## Mg4Pt2Zn (space group R-3m)
r2SCAN results
electric field gradient V$_{zz}$ at Pt: 2.01 ×10²¹ V/m²
EFG asymmetry parameter η at the Pt site: 0.00

## CrPd$_{8}$Au$_{2}$ (space group No. 12)
r2SCAN results
electric field gradient V$_{zz}$ at Au: -1.01 ×10²¹ V/m²
EFG asymmetry parameter η at the Au site: 0.59

## Y$_{2}$RuPt (space group No. 123)
r2SCAN results
electric field gradient V$_{zz}$ at Pt: -17.0 ×10²¹ V/m²
EFG asymmetry parameter η at the Pt site: 0.00

## Ba$_{2}$RhPt$_{3}$Ga$_{4}$ (space group No. 115)
r2SCAN results
electric field gradient V$_{zz}$ at Rh: 2.69 ×10²¹ V/m²

## C$_{12}$H$_{10}$HgSe$_{2}$ (space group No. 14)
r2SCAN+rVV10 results
electric field gradient V$_{zz}$ at Hg: -57.8 ×10²¹ V/m²
EFG asymmetry parameter η at the Hg site: 0.34
magnitude of C$_{Q}$(Hg): 541 MHz
position of the highest-frequency peak in the mercury NQR spectrum: 276 MHz

## Sr$_{2}$Ir$_{2}$Ga$_{2}$B (space group No. 12)
r2SCAN results
electric field gradient V$_{zz}$ at Ir: 9.10 ×10²¹ V/m²
EFG asymmetry parameter η at the Ir site: 0.38

## YMg$_{2}$Ir (space group No. 63)
r2SCAN results
electric field gradient V$_{zz}$ at Ir: 15.0 ×10²¹ V/m²
EFG asymmetry parameter η at the Ir site: 0.82
magnitude of C$_{Q}$(Ir): 296 MHz
position of the highest-frequency peak in the iridium NQR spectrum: 164 MHz

## YAu$_{2}$Al$_{3}$ (space group No. 191)
r2SCAN results
electric field gradient V$_{zz}$ at Au: -17.7 ×10²¹ V/m²
EFG asymmetry parameter η at the Au site: 0.00
magnitude of C$_{Q}$(Au): 234 MHz
position of the highest-frequency peak in the gold NQR spectrum: 117 MHz

## Hg$_{2}$AuInS$_{4}$ (space group No. 121)
r2SCAN+rVV10 results
electric field gradient V$_{zz}$ at Hg: -2.27 ×10²¹ V/m²
EFG asymmetry parameter η at the Hg site: 0.00
magnitude of C$_{Q}$(Hg): 21.3 MHz
position of the highest-frequency peak in the mercury NQR spectrum: 10.6 MHz
electric field gradient V$_{zz}$ at Au: 4.32 ×10²¹ V/m²
EFG asymmetry parameter η at the Au site: 0.00

## Au$_{4}$Sb (space group No. 87)
r2SCAN results
electric field gradient V$_{zz}$ at Au: 4.62 ×10²¹ V/m²
EFG asymmetry parameter η at the Au site: 0.50
magnitude of C$_{Q}$(Au): 61.1 MHz
position of the highest-frequency peak in the gold NQR spectrum: 31.8 MHz

## ordered Ta$_{2.5}$Nb$_{0.5}$Ir (space group No. 115)
r2SCAN results
electric field gradient V$_{zz}$ at Ir: 2.09 ×10²¹ V/m²
EFG asymmetry parameter η at the Ir site: 0.73

## PdPtZn$_{6}$ (space group No. 69)
r2SCAN results
electric field gradient V$_{zz}$ at Pt: -9.22 ×10²¹ V/m²
EFG asymmetry parameter η at the Pt site: 0.55

## La$_{2}$Mg$_{4}$IrPd (space group No. 38)
r2SCAN results
electric field gradient V$_{zz}$ at Ir: -26.6 ×10²¹ V/m²
EFG asymmetry parameter η at the Ir site: 0.98
magnitude of C$_{Q}$(Ir): 525 MHz
position of the highest-frequency peak in the iridium NQR spectrum: 302 MHz

## Rb$_{3}$IrF$_{7}$ (space group No. 8)
r2SCAN results
electric field gradient V$_{zz}$ at Ir: -40.9 ×10²¹ V/m²
EFG asymmetry parameter η at the Ir site: 0.10
magnitude of C$_{Q}$(Ir): 806 MHz
position of the highest-frequency peak in the iridium NQR spectrum: 404 MHz

## Na2Ag2HgCl6 (space group C2/m)
r2SCAN+rVV10 results
electric field gradient V$_{zz}$ at Hg: -12.9 ×10²¹ V/m²
EFG asymmetry parameter η at the Hg site: 0.15
magnitude of C$_{Q}$(Hg): 121 MHz
position of the highest-frequency peak in the mercury NQR spectrum: 60.6 MHz

## Ir$_{2}$Ga$_{2}$Si (space group No. 164)
r2SCAN results
electric field gradient V$_{zz}$ at Ir: -2.45 ×10²¹ V/m²
EFG asymmetry parameter η at the Ir site: 0.00
magnitude of C$_{Q}$(Ir): 48.3 MHz
position of the highest-frequency peak in the iridium NQR spectrum: 24.2 MHz

## LaAuOTe (space group No. 67)
r2SCAN results
electric field gradient V$_{zz}$ at Au: -28.0 ×10²¹ V/m²
EFG asymmetry parameter η at the Au site: 0.37

## Sr3Pd3Au (space group C2/m)
r2SCAN results
electric field gradient V$_{zz}$ at Au: 26.7 ×10²¹ V/m²
EFG asymmetry parameter η at the Au site: 0.21
magnitude of C$_{Q}$(Au): 354 MHz
position of the highest-frequency peak in the gold NQR spectrum: 178 MHz

## Sc$_{6}$IrZn$_{5}$ (space group No. 65)
r2SCAN results
electric field gradient V$_{zz}$ at Ir: 1.94 ×10²¹ V/m²
EFG asymmetry parameter η at the Ir site: 0.84
magnitude of C$_{Q}$(Ir): 38.2 MHz
position of the highest-frequency peak in the iridium NQR spectrum: 21.2 MHz

## HfPt$_{6}$Sb (space group No. 123)
r2SCAN results
electric field gradient V$_{zz}$ at Hf: -1.35 ×10²¹ V/m²
magnitude of C$_{Q}$(Hf): 110 MHz
position of the highest-frequency peak in the hafnium NQR spectrum: 23.5 MHz

## La$_{5}$Ir$_{2}$Sn$_{2}$ (space group No. 64)
r2SCAN results
electric field gradient V$_{zz}$ at Ir: -35.2 ×10²¹ V/m²
EFG asymmetry parameter η at the Ir site: 0.44
magnitude of C$_{Q}$(Ir): 695 MHz
position of the highest-frequency peak in the iridium NQR spectrum: 359 MHz

## CuAuIn (space group Imma)
r2SCAN results
electric field gradient V$_{zz}$ at Au: -28.0 ×10²¹ V/m²
EFG asymmetry parameter η at the Au site: 0.10

## Hg3In2Se5S (space group R3)
r2SCAN+rVV10 results
electric field gradient V$_{zz}$ at Hg: -18.3 ×10²¹ V/m²
EFG asymmetry parameter η at the Hg site: 0.41
magnitude of C$_{Q}$(Hg): 171 MHz
position of the highest-frequency peak in the mercury NQR spectrum: 87.8 MHz

## Ir$_{3}$PtGa$_{4}$ (space group No. 123)
r2SCAN results
electric field gradient V$_{zz}$ at Pt: 8.96 ×10²¹ V/m²
EFG asymmetry parameter η at the Pt site: 0.00

## TlAuBr$_{2}$ (space group No. 12)
r2SCAN+rVV10 results
electric field gradient V$_{zz}$ at Au: -34.5 ×10²¹ V/m²
EFG asymmetry parameter η at the Au site: 0.38
magnitude of C$_{Q}$(Au): 457 MHz
position of the highest-frequency peak in the gold NQR spectrum: 234 MHz

## NiRh$_{3}$Ir$_{3}$ (space group No. 176)
r2SCAN results
electric field gradient V$_{zz}$ at Ir: -0.75 ×10²¹ V/m²
EFG asymmetry parameter η at the Ir site: 0.47
magnitude of C$_{Q}$(Ir): 14.9 MHz
position of the highest-frequency peak in the iridium NQR spectrum: 7.70 MHz

## HgHfSe$_{2}$ (space group No. 166)
r2SCAN+rVV10 results
electric field gradient V$_{zz}$ at Hg: 0.95 ×10²¹ V/m²
EFG asymmetry parameter η at the Hg site: 0.00
magnitude of C$_{Q}$(Hg): 8.89 MHz
position of the highest-frequency peak in the mercury NQR spectrum: 4.44 MHz

## Na2In2IrO6 (space group C2/m)
r2SCAN results
electric field gradient V$_{zz}$ at Ir: -32.6 ×10²¹ V/m²
EFG asymmetry parameter η at the Ir site: 0.44
magnitude of C$_{Q}$(Ir): 642 MHz
position of the highest-frequency peak in the iridium NQR spectrum: 331 MHz

## CaPtSi$_{2}$ (space group No. 63)
r2SCAN results
electric field gradient V$_{zz}$ at Pt: -19.2 ×10²¹ V/m²
EFG asymmetry parameter η at the Pt site: 0.67

## RbPtOsO$_{6}$ (space group No. 74)
r2SCAN results
electric field gradient V$_{zz}$ at Os: -16.6 ×10²¹ V/m²
EFG asymmetry parameter η at the Os site: 0.65

## KAuS5 (space group Ibam)
r2SCAN results
electric field gradient V$_{zz}$ at Au: -48.9 ×10²¹ V/m²
EFG asymmetry parameter η at the Au site: 0.14
magnitude of C$_{Q}$(Au): 647 MHz
position of the highest-frequency peak in the gold NQR spectrum: 325 MHz

## La$_{2}$Pd$_{6}$Au (space group No. 164)
r2SCAN results
electric field gradient V$_{zz}$ at La: 0.92 ×10²¹ V/m²
magnitude of C$_{Q}$(La): 4.58 MHz
position of the highest-frequency peak in the lanthanum NQR spectrum: 0.982 MHz